formula, space group, functional, result
cubic lithium cobalt silicide (LiCo2Si), "Fm-3m, no. 225", DFT-PBEsol, average volume per atom 9.8 A^3/atom
TiPtSb, F-43m, r2SCAN+rVV10, mass density 10.09 g/cm^3; ΔE vs. competing phases 112 meV/atom; cohesive energy per atom 5.33 eV/atom; DOS at the Fermi level 0.94 per eV per atom